crystal, symmetry, system, method, remark, result
C4H6N4O3S2, P-1, at a pressure of 6 GPa, DD-r²SCANH, -, "computed direct gap Eg,dir 5.460 eV"
Nb8CuNi3Pt12, R-3m, -, r²SCAN, -, average DOS within approximately ±0.4 eV of the Fermi level 1.019 states/eV per atom
Ba3IrO6, C2/m, -1.2% (010) biaxial strain, HSE, -, maximum first-shell Ir–neighbour separation r_max 1.935 Å; strain along the (010) plane normal 1.239 %
La3Ni2N6, I4/mmm, at a pressure of 1.5 GPa, GGA-PBEsol, "doubtful: the average over energy may be far from the value at the Fermi level itself, and can even change the other way", average DOS within approximately ±0.4 eV of the Fermi level 0.660 states/eV per atom